DFT results

With r2SCAN+U, we obtain for K2UTaO6 [Fm-3m] a second-order elastic constant C11 of 347 GPa, a second-order elastic constant C12 of 85.8 GPa and a second-order elastic constant C44 of 69.9 GPa.